First-principles data

Crystal & Symmetry & Method & Result \\
\hline
Cd2MgTe10Zn7 & Pm & PBEsol & mean distance from Zn to its 4 nearest neighbours 2.649 Å; mean distance from Mg to its 4 nearest neighbours 2.754 Å \\
CdSSe2TeZn3 & Cm & r2SCAN & mean distance from Zn to its 4 nearest neighbours 2.489 Å; mean distance from Cd to its 4 nearest neighbours 2.642 Å \\
CdMg2O5Zn2 & Cm & PBEsol & mean distance from Zn to its 4 nearest neighbours 1.984 Å; mean distance from Cd to its 4 nearest neighbours 2.187 Å \\
Cd3ZnSe4 & Pc & r2SCAN & mean distance from Zn to its 4 nearest neighbours 2.478 Å \\